Calculated properties

| formula | system | functional | remark | electronic DOS in a window of about ±0.2 eV centered on the Fermi energy [states/eV per atom] |
|---|---|---|---|---|
| tetragonal RhTi | -3% [001] uniaxial strain | DFT (LDA) | doubtful: the average over energy may be far from the value at the Fermi level itself, and can even change the other way | 1.282 |